First-principles data

We ran PET-MAD-S 1.6 (machine-learned potential) on MgPd5Al2 [I4/mmm] and found that its ΔE_f is -0.80 eV atom⁻¹.
When PtCuGaAl [F-43m] is calculated with LDA, the ΔE_f is -0.47 eV atom⁻¹.
We ran r²SCAN on CaFeCoC2 [I-4m2, no. 119] and found that its ΔE_f is -0.07 eV atom⁻¹.
When Nb2WTiO8 [Cmmm] is calculated with r²SCAN+D3(BJ), the ΔE_f is -2.70 eV atom⁻¹.
When LaFe4Al8 [I4/mmm] (spins ferromagnetic) is calculated with OFR2 (remark: doubtful: it includes the strain energy of another functional's geometry), the ΔE_f is -0.40 eV atom⁻¹.
When MgIn2Se2Te2 [C2] is calculated with r²SCAN, the ΔE_f is -0.77 eV atom⁻¹.
We ran r²SCAN on BaPt2Sb2 [I4/mmm] and found that its ΔE_f is -0.81 eV atom⁻¹.
We ran SevenNet-l3i5 (machine-learned potential) on hexagonal lithium peroxide [P63/mmc, no. 194] (initialized in the P63/mmc phase) and found that its ΔE_f is -1.41 eV atom⁻¹. Experimentally, LiO (P63/mmc) has a formation enthalpy of -151.7 kcal/mol for Li2O2 (298 K).
When Nb2MoNi [P4/mmm] is calculated with GGA-PBEsol, the ΔE_f is -0.09 eV atom⁻¹.
We ran HSE06+D3(BJ) on HfPt2Se3Te3 [P3m1, no. 156] and found that its ΔE_f is -0.63 eV atom⁻¹.
We ran r²SCAN on Sr2Pd3CuBi4 [P-4m2, no. 115] and found that its ΔE_f is -0.55 eV atom⁻¹.
When MgAl2Se4 [Aem2, no. 39] is calculated with MS-PBEl (remark: doubtful: it includes the strain energy of another functional's geometry), the ΔE_f is -1.01 eV atom⁻¹.
We ran GGA-PBEsol on NaSbSe2 [R-3m, no. 166] and found that its ΔE_f is -0.63 eV atom⁻¹.
When VNi [R-3m, no. 166] is calculated with r²SCAN, the ΔE_f is 0.02 eV atom⁻¹.
We ran BEEF-vdW on RbCuGe2 [P42/mmc] and found that its ΔE_f is 0.35 eV atom⁻¹.
We ran HSE on Ni5InP [P4/mmm, no. 123] and found that its ΔE_f is -0.37 eV atom⁻¹.
When Ag2GeS2Te [Cmc21, no. 36] is calculated with MS0 (remark: doubtful: it includes the strain energy of another functional's geometry), the ΔE_f is -0.16 eV atom⁻¹.
We ran MS2 on CaRhO6Br [P312, no. 149] and found that its ΔE_f is -1.00 eV atom⁻¹.
When Ba2YBiO2Te3 [Cm, no. 8] is calculated with r²SCAN, the ΔE_f is -2.06 eV atom⁻¹.
When Ba2CN2H2 [P-3m1, no. 164] is calculated with r²SCAN, the ΔE_f is -0.83 eV atom⁻¹.
We ran r²SCAN+D3(BJ) on Te2Se [P-3m1, no. 164] and found that its ΔE_f is 0.06 eV atom⁻¹.
We ran vdW-DF3-opt1 on Al2B2NAs3 [Amm2] and found that its ΔE_f is -0.05 eV atom⁻¹.
We ran BEEF-vdW on Sr2Mn4GaSi3 [Amm2, no. 38] (remark: doubtful: it includes the strain energy of another functional's geometry) and found that its ΔE_f is -0.25 eV atom⁻¹.
When As2NbTe3 [P-3m1, no. 164] is calculated with MS2 (remark: doubtful: it includes the strain energy of another functional's geometry), the ΔE_f is 0.13 eV atom⁻¹.
We ran r²SCAN on Fe3Ni2 [P4/mmm, no. 123] and found that its ΔE_f is -0.07 eV atom⁻¹.
We ran BEEF-vdW on Zr3As [I-4, no. 82] and found that its ΔE_f is -0.71 eV atom⁻¹.
We ran LDA on TaNbCo3Al3 [P4mm, no. 99] (remark: doubtful: it includes the strain energy of another functional's geometry) and found that its ΔE_f is -0.24 eV atom⁻¹.
We ran rev-vdW-DF2 on Ti2WB2 [P4/mbm, no. 127] (remark: doubtful: it includes the strain energy of another functional's geometry) and found that its ΔE_f is -0.68 eV atom⁻¹.
When Au3Cu3Ga2 [Pmmm, no. 47] is calculated with WC (remark: doubtful: it includes the strain energy of another functional's geometry), the ΔE_f is -0.11 eV atom⁻¹.
We ran GGA-PBEsol on Y2Mn3OsSi4 [P-4m2, no. 115] and found that its ΔE_f is -0.70 eV atom⁻¹.
We ran GGA-PBEsol on Cd2Hg2SeTe3 [P3m1] and found that its ΔE_f is -0.28 eV atom⁻¹.
When CdGe2O5 [P-1, no. 2] is calculated with r²SCAN, the ΔE_f is -1.73 eV atom⁻¹.